{"formula": "CuRh2S4", "sg": "I41/amd, #141", "xc": "PBEsol", "length of lattice vector a [Å]": 6.875, "c lattice constant [Å]": 9.722}